{"compound": "a-HfSiO₄", "system": "reaction Si-O + H2 → Si-H + H-O of one molecule with one Si-O bond, at one 1.59 Å bond picked for a low transition state, with the attacked Si bonded to 4 O, and the leaving O to 1 Si and 1 Hf at an angle of 103° to the bond", "method": "r2SCAN+rVV10", "remark": "a learned potential made the glass", "zero-point vibrational energy correction for the pre-reactive complex with respect to the separated molecule and glass [eV]": 0.10}
{"compound": "a-Al₂O₃", "system": "reaction Al-O + H2S → Al-SH + H-O of one molecule with one Al-O bond, at one 1.88 Å bond picked for a low transition state and for a low product, with the attacked Al bonded to 5 O, and the leaving O to 3 Al at angles of 94° and 131° to the bond", "method": "r2SCAN+rVV10", "remark": "a learned potential made the glass; other bonds change too", "zero-point vibrational energy correction for the pre-reactive complex with respect to the separated molecule and glass [eV]": 0.13}
{"compound": "hydrogenated a-C containing 36 atom % H (C₉₆H₅₄ supercell)", "system": "reaction C=C + HF → C(F)-CH of one molecule with one C=C bond, at one 1.35 Å bond picked as typical, with the attacked C bonded to 3 C, and the double bond's other C to 1 H and 2 C at angles of 120° and 124° to the bond", "method": "r2SCAN+rVV10", "remark": "the glass is a bond-switching model", "zero-point vibrational energy correction for the pre-reactive complex with respect to the separated molecule and glass [eV]": 0.05, "ΔZPE‡ relative to the separated gas molecule and glass host [eV]": 0.00, "zero-point vibrational energy correction to the reaction energy (isolated molecule and bare glass as reactants) [eV]": 0.15}
{"compound": "a-TiO₂", "system": "reaction Ti-O + H2O → Ti-OH + H-O of one molecule with one Ti-O bond, at one 1.92 Å bond picked for a low transition state, with the attacked Ti bonded to 5 O, and the leaving O to 3 Ti at angles of 105° and 114° to the bond", "method": "r2SCAN+rVV10", "remark": "a learned potential made the glass; other bonds change too", "zero-point vibrational energy correction for the pre-reactive complex with respect to the separated molecule and glass [eV]": 0.13}